Calculated properties

formula & symmetry & system & method & remark & result \\
\hline
KLaSn$_{2}$O$_{6}$ (potassium lanthanum tin oxide) & I$\bar{4}$2m & - & r2SCAN & doubtful & hole effective mass (harmonic mean over directions) 1.485 m_e \\
CuAu-ordered GaSb$_{0.5}$As$_{0.5}$ & P$\bar{4}$m2 & (001) biaxial strain, ε = +1% & PET-OMat-S (machine-learned potential) & - & mean atomic volume 27.2 A^3/atom \\
C$_{5}$Si$_{4}$Zr & R3m & - & PET-OMat-S (machine-learned potential) & - & frequency of the lowest Γ-point optical mode (negative values denote imaginary frequencies) 42.48 cm⁻¹ \\
Ga2AlP3 & Cm & - & AM05 & - & formation enthalpy -0.43 eV per atom \\